{"compound": "TiN(001)/a-HfO2/TiN(001) stack", "system": "Hf atom (bonded to 6 O at 1.99 to 2.33 Å and 1 N at 2.42 Å; 2.6 Å into the amorphous HfO2 from the electrode's outer plane) in a stack", "method": "r2SCAN", "remark": "one small model of the interface; the stack has a lower, rebuilt form", "net atomic charge of Hf from Bader analysis of the ground state [e]": 2.68, "on-site electron population difference, core-hole state minus ground state, in bands within ~1 eV of E_F": 0.59}
{"compound": "OH-terminated m-HfO2(-111) (terminal OH: 2.3 nm⁻², bridging OH: 2.3 nm⁻²)", "system": "Hf atom (in C4H13HfN2O; bonded to O and 2 N, and to 2 O of the surface) of the adsorbed product of the step O-Hf(NMe2)3* + H2O → O-Hf(NMe2)2(OH)* + HNMe2 (earlier: Hf(NMe2)4 binds at O-H and loses NMe2 as HNMe2), θ = 0.76 nm⁻²", "method": "r2SCAN on r2SCAN+rVV10 geometries", "remark": "the product may have lower forms", "Bader atomic charge q(Hf) in the electronic ground state [e]": 2.48, "Bader charge on Hf in the core-hole state, including the charge of the hole [e]": 2.58, "Bader electrons gained by the adsorbate upon core-hole creation (overestimates the charge transfer)": 0.40}
{"compound": "NH2/NH-terminated β-Si3N4(0001) with 6.0 NH2 nm⁻² and 6.0 NH nm⁻²", "system": "Hf atom (in C7H13HfN2; bonded to 2 N and 5 C, and to N of the surface) of the adsorbed product of the step N-Hf(C5H5)(NMe2)2* + NH3 → N-Hf(C5H5)(NH2)(NMe2)* + HNMe2 (earlier: HfCp(NMe2)3 binds at N-H and loses NMe2 as HNMe2), θ = 0.67 nm⁻²", "method": "r2SCAN on r2SCAN+rVV10 geometries", "remark": "the product may have lower forms", "Bader atomic charge q(Hf) in the electronic ground state [e]": 2.32, "Bader charge on Hf in the core-hole state, including the charge of the hole [e]": 2.30, "Bader electrons gained by the adsorbate upon core-hole creation (overestimates the charge transfer)": 0.29}
{"compound": "bixbyite-phase In2O3(111) after hydroxylation, with 3.4 OH/nm² in bridging positions", "system": "Hf atom (in Cl3Hf; bonded to 3 Cl, and to 2 O of the surface) of the adsorbed product of the step O-H* + HfCl4 → O-HfCl3* + HCl, θ = 0.56 nm⁻²", "method": "r2SCAN on r2SCAN+rVV10 geometries", "remark": "the product may have lower forms", "Bader atomic charge q(Hf) in the electronic ground state [e]": 2.46, "Bader charge on Hf in the core-hole state, including the charge of the hole [e]": 2.51, "Bader electrons gained by the adsorbate upon core-hole creation (overestimates the charge transfer)": 0.40}
{"compound": "Si(100)-(2×1) with two Cl atoms per dimer, one at each end", "system": "Hf atom (in F4Hf; bonded to 4 F, and to Cl of the surface) of reacted HfF4 (turned into ClF4Hf (with Cl from the slab, on Si)), θ = 0.85 nm⁻²", "method": "r2SCAN on r2SCAN+rVV10 geometries", "remark": "other products may be lower", "Bader atomic charge q(Hf) in the electronic ground state [e]": 2.63}
{"compound": "bare (101) surface of anatase TiO2", "system": "Hf atom (in C6H18HfN3; bonded to 3 N, and to 3 O of the surface) of the adsorbed product of the step Hf(NMe2)4 → Hf(NMe2)3* + NMe2*, θ = 0.86 nm⁻²", "method": "r2SCAN on r2SCAN+rVV10 geometries", "remark": "the product may have lower forms", "Bader atomic charge q(Hf) in the electronic ground state [e]": 2.52, "Bader charge on Hf in the core-hole state, including the charge of the hole [e]": 2.56, "Bader electrons gained by the adsorbate upon core-hole creation (overestimates the charge transfer)": 0.44}
{"compound": "IGZO", "space_group": "P2/m", "system": "V_In-Hf_In pair, Ga and Zn ordered in rows, charge -2, on the In site with 6 O at 2.15 to 2.21 Å and the In site with 6 O at 2.17 to 2.23 Å, atom: Hf with 6 O at 1.97 to 2.25 Å, part of the defect", "method": "r2SCAN", "ground-state q_Bader(Hf) [e]": 2.63}
{"compound": "ordered Hf0.5Zr0.5O2", "space_group": "Pc", "system": "V_Zr-F_O pair, polar orthorhombic phase, alternating Hf/Zr (001) layers, charge state -3, O site coordinated by 2 Zr (2.04–2.16 Å) and 1 Hf (2.13 Å)", "method": "r2SCAN", "Hf Bader charge (one atom, 4.1 Å from the defect center) [e]": 2.63}
{"compound": "SiO2(101) (α-cristobalite, single SiOH: 4.9 nm⁻²)", "system": "Hf atom (in H5HfO3Si; bonded to 3 O, and to 2 O of the surface) of the adsorbed product of the step Hf-O-H* + SiH3(NiPr2) → Hf-O-SiH3* + HNiPr2 (earlier: HfCl4 binds at O-H and loses Cl as HCl, then H2O replaces the grafted group's Cl with OH, releasing HCl (three times)), θ = 0.61 nm⁻²", "method": "r2SCAN on r2SCAN+rVV10 geometries", "remark": "the product may have lower forms", "Bader atomic charge q(Hf) in the electronic ground state [e]": 2.63, "Bader charge on Hf in the core-hole state, including the charge of the hole [e]": 2.80, "Bader electrons gained by the adsorbate upon core-hole creation (overestimates the charge transfer)": 0.30}
{"compound": "NiAl", "space_group": "Pm-3m", "system": "Hf migration by the vacancy mechanism, on Al's site, paired with a vacancy of Al", "method": "r2SCAN", "Bader charge on Hf in the most stable configuration [e]": 1.55, "magnetic moment of Hf in the lowest-energy state [μ_B]": 0.0, "defect-induced volume change upon relaxation, lowest-energy state [Å3]": 1.3, "shortest Hf-Ni distance in the lowest-energy state [Å]": 2.51, "shortest Hf-Al distance in the lowest-energy state [Å]": 2.88}
{"compound": "bare (001) surface of C54-TiSi2", "system": "Hf atom (bonded to 4 N, and to 2 Si of the surface) of intact adsorbed Hf(NMe2)4, θ = 0.64 nm⁻²", "method": "r2SCAN on r2SCAN+rVV10 geometries", "remark": "the thin slab distorts; the surface is metastable, as it has a lower form", "Bader atomic charge q(Hf) in the electronic ground state [e]": 2.21, "Bader charge on Hf in the core-hole state, including the charge of the hole [e]": 1.96, "Bader electrons gained by the adsorbate upon core-hole creation (overestimates the charge transfer)": 1.00}
{"compound": "bare Cu(111) surface", "system": "Hf atom (bonded to 2 Cl and 10 C) of intact adsorbed HfCp2Cl2, θ = 1.14 nm⁻²", "method": "r2SCAN on r2SCAN+rVV10 geometries", "Bader atomic charge q(Hf) in the electronic ground state [e]": 2.17}